Simulation summary

GaAs (gallium arsenide) (F-43m, no. 216), Ni on the Ga sublattice at the As-terminated core of the Frank partial dislocation of vacancy character, Burgers vector 1/3⟨111⟩, line along ⟨110⟩, fault plane (111), lowest core structure found, one defect per 16.0 Å of line / HSE06 on r2SCAN geometries (remark: not checked against measurements; includes the potential of a charged line, which depends on the cell) / charge transition level ε(+1/0) at the dislocation core, relative to the bulk VBM 0.41 eV / charge transition level ε(0/-1) at the dislocation core, relative to the bulk VBM 0.63 eV / charge transition level ε(-1/-2) at the dislocation core, relative to the bulk VBM 0.90 eV
SiC (silicon carbide) (F-43m, no. 216), substitutional Mg on the Si site at the C-core 30° Shockley partial, Burgers vector 1/6⟨112⟩, line along ⟨110⟩, glide plane (111), core structure: glide set, with its core atoms paired along the line, one defect per 12.3 Å of line / HSE06 on r2SCAN geometries (remark: not checked against measurements) / -1/-2 charge-state transition energy in the bulk crystal, away from the dislocation, referenced to the bulk valence band edge 1.29 eV